DFT results

ordered Cd$_{0.5}$Hg$_{0.5}$S in No. 160, +1.5% equibiaxial strain in (10$\bar{1}$0) by r²SCAN -> strain-induced change in total energy 2.665 meV/atom, average in-plane stress (σ$_{xx}$ + σ$_{yy}$)/2 (tensile > 0) 1.113 GPa
CaIrO3-type GeMgO$_{3}$, +1% biaxial strain parallel to (001), zero out-of-plane strain by PBEsol -> strain-induced change in total energy 2.328 meV/atom, average in-plane stress (σ$_{xx}$ + σ$_{yy}$)/2 (tensile > 0) 4.324 GPa
NaLa2TaO6 in P21/c, -1.5% biaxial strain in the (001) plane, other dimensions held by PBEsol -> strain-induced change in total energy 6.158 meV/atom, average in-plane stress (σ$_{xx}$ + σ$_{yy}$)/2 (tensile > 0) -4.469 GPa
ordered SnTaTe$_{0.25}$Se$_{0.75}$ in No. 107, +2% biaxial strain parallel to (001), zero out-of-plane strain by HSE06+D3(BJ) (remark: doubtful) -> strain-induced change in total energy 9.265 meV/atom
GaAl4N5 in I-4, +3% uniaxial strain along [110], other dimensions held by PBEsol+D3(BJ) -> strain-induced change in total energy 10.32 meV/atom, uniaxial stress (+ tensile, − compressive) 10.19 GPa
Lu3PdNi2 in P4/mmm, +2% biaxial strain in the (100) plane, other dimensions held by MACE-MPA-0 (machine-learned potential) -> strain-induced change in total energy 9.996 meV/atom, average in-plane stress (σ$_{xx}$ + σ$_{yy}$)/2 (tensile > 0) 4.086 GPa
K3SbO4 in P-43n, -1.5% biaxial strain in the (001) plane by PBEsol -> strain-induced change in total energy 2.507 meV/atom, average in-plane stress (σ$_{xx}$ + σ$_{yy}$)/2 (tensile > 0) -1.174 GPa
EuPd$_{5}$ in No. 191, +1% equibiaxial strain in (0001) by PET-OMat-S (machine-learned potential) -> strain-induced change in total energy 2.063 meV/atom, average in-plane stress (σ$_{xx}$ + σ$_{yy}$)/2 (tensile > 0) 1.728 GPa
La$_{2}$OsRhSi$_{4}$ in No. 38, under uniaxial strain of +2% in the [100] direction by PET-OMAD-S (machine-learned potential) -> strain-induced change in total energy 3.598 meV/atom, uniaxial stress (+ tensile, − compressive) 3.093 GPa
Au2Ag6Bi in Immm, +0.75% shear strain between [100] and [001] by HSE06 -> strain-induced change in total energy 0.133 meV/atom, shear component of the stress tensor 0.293 GPa
KO$_{3}$Ta in No. 221, +0.5% equibiaxial strain in (110) by MACE-MPA-0 (machine-learned potential) -> strain-induced change in total energy 0.712 meV/atom, average in-plane stress (σ$_{xx}$ + σ$_{yy}$)/2 (tensile > 0) 1.728 GPa
PPtRu in No. 216, -1% equibiaxial strain in (110) by PET-OMAD-S (machine-learned potential) -> strain-induced change in total energy 2.914 meV/atom, average in-plane stress (σ$_{xx}$ + σ$_{yy}$)/2 (tensile > 0) -3.366 GPa
Ag2ZnSnS3Te in Cm, +3% shear strain between [100] and [010] by r²SCAN -> strain-induced change in total energy 0.586 meV/atom, shear component of the stress tensor 0.252 GPa
FeP$_{4}$Ru in No. 10, +2% biaxial strain parallel to (001), zero out-of-plane strain by MACE-MPA-0 (machine-learned potential) -> strain-induced change in total energy 14.05 meV/atom, average in-plane stress (σ$_{xx}$ + σ$_{yy}$)/2 (tensile > 0) 7.743 GPa
PtAgCuAl in Pmmm, +0.8% biaxial strain in the (001) plane by EAM (force field) (remark: doubtful: it relaxed to a cell whose proportions differ from the given one's by over 8%) -> strain-induced change in total energy 0.836 meV/atom, average in-plane stress (σ$_{xx}$ + σ$_{yy}$)/2 (tensile > 0) 1.121 GPa
MoPd$_{8}$ in No. 139, +0.75% equibiaxial strain in (001) by r²SCAN -> strain-induced change in total energy 1.075 meV/atom, average in-plane stress (σ$_{xx}$ + σ$_{yy}$)/2 (tensile > 0) 1.387 GPa
AsGa$_{3}$In$_{3}$NP$_{4}$ in No. 1, -1.5% equibiaxial strain in (010) by r2SCAN+D4 -> strain-induced change in total energy 4.823 meV/atom, average in-plane stress (σ$_{xx}$ + σ$_{yy}$)/2 (tensile > 0) -2.458 GPa
chalcopyrite CuGaTe2 in I-42d, +3% uniaxial strain along [100] by PBEsol -> strain-induced change in total energy 3.537 meV/atom, uniaxial stress (+ tensile, − compressive) 1.469 GPa
As$_{5}$La$_{6}$P in No. 12, strained +4.5% in shear between [001] and [010] by PET-MAD-S 1.6 (machine-learned potential) -> strain-induced change in total energy 8.375 meV/atom, shear component of the stress tensor 2.029 GPa
ZrAl3-type InPd$_{3}$, +0.5% equibiaxial strain in (001) by r²SCAN -> strain-induced change in total energy 0.281 meV/atom, average in-plane stress (σ$_{xx}$ + σ$_{yy}$)/2 (tensile > 0) 0.553 GPa
I$_{3}$OP in No. 31, under uniaxial strain of +1.5% in the [001] direction by rev-vdW-DF2 -> strain-induced change in total energy 0.109 meV/atom, uniaxial stress (+ tensile, − compressive) 0.109 GPa
Co$_{2}$LiZr$_{2}$ in No. 71, under uniaxial strain of -1% in the [010] direction by PET-OMat-S (machine-learned potential) -> strain-induced change in total energy 0.492 meV/atom, uniaxial stress (+ tensile, − compressive) -1.029 GPa
MgCdHg2Se4 in I-42m, +3% biaxial strain in the (110) plane by SevenNet-0 (machine-learned potential) -> strain-induced change in total energy 10.54 meV/atom, average in-plane stress (σ$_{xx}$ + σ$_{yy}$)/2 (tensile > 0) 1.912 GPa
MoO$_{3}$ in No. 63, +1.6% biaxial strain parallel to (100), zero out-of-plane strain by r2SCAN+rVV10 -> strain-induced change in total energy 3.502 meV/atom, average in-plane stress (σ$_{xx}$ + σ$_{yy}$)/2 (tensile > 0) 3.266 GPa
ordered Zn$_{0.5}$Cd$_{0.5}$Te in No. 115, under uniaxial strain of -3% in the [110] direction by bond-order (force field) -> strain-induced change in total energy 3.095 meV/atom, uniaxial stress (+ tensile, − compressive) -1.068 GPa
ordered Ge$_{0.5}$Si$_{0.5}$O$_{2}$ in No. 109, -3% equibiaxial strain in (001) by r²SCAN -> strain-induced change in total energy 25.09 meV/atom, average in-plane stress (σ$_{xx}$ + σ$_{yy}$)/2 (tensile > 0) -16.71 GPa
rock-salt InN in Fm-3m, -2.4% biaxial strain in the (001) plane by LDA -> strain-induced change in total energy 16.49 meV/atom, average in-plane stress (σ$_{xx}$ + σ$_{yy}$)/2 (tensile > 0) -9.206 GPa
Al$_{3}$Ir$_{2}$RuSc$_{3}$ in No. 189, under uniaxial strain of -3.6% in the [0001] direction by MACE-MPA-0 (machine-learned potential) -> strain-induced change in total energy 10.25 meV/atom, uniaxial stress (+ tensile, − compressive) -5.828 GPa
O$_{5}$Sc$_{2}$Sr$_{2}$ in No. 123, under uniaxial strain of -1% in the [100] direction by rigid-ion Morse (force field) -> strain-induced change in total energy 0.466 meV/atom, uniaxial stress (+ tensile, − compressive) -0.987 GPa
BMg$_{2}$Pt$_{4}$ in No. 65, -2% equibiaxial strain in (001) by PET-OMAD-S (machine-learned potential) -> strain-induced change in total energy 13.48 meV/atom, average in-plane stress (σ$_{xx}$ + σ$_{yy}$)/2 (tensile > 0) -7.678 GPa
Mg2GeSiO6 in Cc, -2.4% uniaxial strain along [001] by PBEsol -> strain-induced change in total energy 4.161 meV/atom, uniaxial stress (+ tensile, − compressive) -4.939 GPa
SrAsH in R3m, +0.75% biaxial strain in the (0001) plane by PET-OMat-S+D3(BJ) (machine-learned potential) -> strain-induced change in total energy 0.546 meV/atom, average in-plane stress (σ$_{xx}$ + σ$_{yy}$)/2 (tensile > 0) 0.507 GPa